Calculated properties

Formula; Symmetry; Method; Remark; Top optical phonon [cm⁻¹]
ZnHg2S3; #36; PBEsol; without LO-TO splitting; 312
Al5Sc4Ba; #123; PBEsol; without LO-TO splitting; 280
Ir3Fe2; #166; PET-OMat-S (machine-learned potential); without LO-TO splitting; 270
MnFeS2; P-4m2; rVV10; "doubtful; without LO-TO splitting"; 363
VMnKF6; #149; SevenNet-0 (machine-learned potential); without LO-TO splitting; 474
B5PAs3Sb; R3m; PET-OMat-S (machine-learned potential); without LO-TO splitting; 750
calcium zirconium trioxide (CaZrO3); #161; MACE-MPA-0+D3(BJ) (machine-learned potential); without LO-TO splitting; 735
Fr2TlAlF6; Fm-3m; PET-MAD-S 1.6 (machine-learned potential); without LO-TO splitting; 510